Calculated properties

- tetragonal Ag1 Cu1 Si1 Te4 Zn1 (I$\bar{4}$): LDA mixing energy relative to Cu$_2$ZnSiTe$_4$ and Ag$_2$ZnSiTe$_4$ in the I$\bar{4}$2m structure 2.119 meV atom⁻¹